Q: What does G₀W₀@r²SCAN give for SiSe₂ (silicon(IV) selenide) (I4̄2d, no. 122)?
A: The computed difference between the direct and fundamental G0W0 band gaps without excitonic effects is 0.10 eV.

Task: estimate the r2SCAN meta-GGA result for the (010) surface of Pd5Tl3 (Pmma).
Answer: E_surf 0.9 J/m²

Task: estimate the r²SCAN+U result for Ni₃La₄O₉ (Cmc2₁, no. 36).
Answer: atomic volume 14 Å3/atom

Task: estimate the r²SCAN+rVV10 result for Zr5Te6 (P63/mmc).
Answer: atomic volume 26 Å3/atom

Task: estimate the r2SCAN meta-GGA result for Mg6Ni16P7 (Fm-3m).
Answer: elastic shear modulus 80 GPa and Young's modulus 208 GPa

Task: estimate the the study of doping limits (r²SCAN+rVV10, against HSE06's band edges) result for AlBePSe (P3m1, no. 156).
Answer: p-type doping limit above the VBM 0.46 eV, n-type Fermi-level limit below EC 0.98 eV and minimum of the electron and hole doping limits 0.46 eV

Task: estimate the r²SCAN+U ΔSCF, scaled to measurement result for Sr-åkermanite (distrontium magnesium disilicate).
Answer: est. lowest Eu(II) 4f-to-5d transition energy in absorption 2.83 eV

Q: What does r2SCAN meta-GGA give for MgSc2Ga2O7 (Pm)?
A: The mass density is 4.55 g/cm^3, the signed distance to the hull of all other phases (positive above) is 42 meV per atom and the E_coh per atom is 5.91 eV atom⁻¹.